{"compound": "MgRuCoSi(110)", "space_group": "F-43m, no. 216", "system": "8.2 Å thin film", "method": "DFT-r2SCAN", "surface energy σ [J m⁻²]": 1.91}
{"compound": "Ta3TiVC5(110)", "space_group": "I4mm, no. 107", "system": "8.7 Å thin film", "method": "DFT-HSE06", "remark": "doubtful: it includes the strain energy of another functional's geometry", "surface energy σ [J m⁻²]": 1.56}